Calculated properties

| formula | system | functional | remark | result |
|---|---|---|---|---|
| rutile TiO2 | (001) film strained 50% of the way to the lattice of IrO2, space group P42/mnm | HSE06 on r2SCAN+rVV10 geometries | not checked against measurements | calculated band gap 3.43 eV |
| zinc blende Al0.75Sc0.25N with Lu on 12.5% of the cation sites | stress-free, one quasi-random Al30Sc12Lu6N48 cell | r2SCAN | the same calculation in HSE06 missed its lab check | calculated band gap (counting any defect levels) 3.11 eV |
| the 180° domain wall on (21-30) in wurtzite CuBr | an IDB* with a kink every 2½ cells, whose step moves those kinks | HSE06 on r2SCAN+rVV10 geometries | not checked against measurements; small changes of the gap are unreliable | calculated band gap (of a single domain, on the supercell's k-mesh) 2.20 eV; calculated band gap (with the walls, on the supercell's k-mesh) 2.04 eV; VBM energy measured from the VBM of a single domain 0.01 eV; Ec − Ec(single domain) -0.15 eV |
| TiO₂:Ga,P (rutile, 1 Ga_Ti + 1 P_Ti in 8 f.u.) | lowest arrangement found, stress-free, space group Cm | HSE06 on r2SCAN+rVV10 geometries | not checked against measurements; functionals give different space groups | calculated band gap 3.65 eV |
| AlN (wurtzite), La content 16.7% of all cation sites, La in alternate (0001) layers only | stress-free, Al40La8N48 cell | HSE06 on r2SCAN+rVV10 geometries | this method missed its lab check | calculated band gap (counting any defect levels) 3.19 eV |
| Si-doped wurtzite Al₀.₇₅Sc₀.₂₅N with Si on 6.25% of cation sites and charge-compensating vacancies on 2.08% of cation sites | (0001) film at +3% biaxial strain, one quasi-random Al32Sc12Si3N48 cell | HSE06 on r2SCAN+rVV10 geometries | this method missed its lab check | calculated band gap (counting any defect levels) 3.89 eV |
| wurtzite BeO with Zn on 50% of the cation sites | stress-free, one quasi-random Be24Zn24O48 cell | HSE06 | this method missed its lab check | calculated band gap (counting any defect levels) 4.37 eV |
| Hf₀.₅Zr₀.₅O₂ (polar orthorhombic Pca2₁) doped with Mg on 3.12% of the cation sublattice and charge-balanced by vacancies on 1.56% of O sites | (111) film at -3% biaxial strain, one quasi-random Zr16Hf15MgO63 cell, lowest unconstrained path found for polarization reversal in 32 formula units | HSE06 on r2SCAN+rVV10 geometries | - | calculated band gap (at the transition state) 5.34 eV |
| tetragonal (P42/nmc) HfO2 with La on 12.5% of the cation sites and compensating vacancies on 3.12% of the O sites, with the dopants clustered on neighbouring sites | stress-free, Hf28La4O62 cell | HSE06 | not checked against measurements; the tetragonal cell is distorted, and is tetragonal only on average | calculated band gap (counting any defect levels) 5.73 eV |
| tetragonal (P42/nmc) Hf0.5Zr0.5O2 with Y on 6.25% of the cation sites, Ga on 6.25% of the cation sites and compensating vacancies on 3.12% of the O sites | stress-free, one quasi-random Hf14Zr14Y2Ga2O62 cell | HSE06 on r2SCAN+rVV10 geometries | not checked against measurements | calculated band gap (counting any defect levels) 5.68 eV |
| w-AlN:Gd with Gd at 33.3% of cation sites | (0001) film at -1% biaxial strain, one quasi-random Al32Gd16N48 cell | HSE06 on r2SCAN+rVV10 geometries | this method missed its lab check; 4f levels left out | calculated band gap (counting any defect levels) 3.72 eV |
| tetragonal P42/nmc phase of HfO₂ with 6.25% of the O sublattice left vacant without charge compensation | stress-free, Hf32O60 cell | r2SCAN+rVV10 | not checked against measurements; the tetragonal cell is distorted, and is tetragonal only on average | calculated band gap (counting any defect levels) 0.84 eV |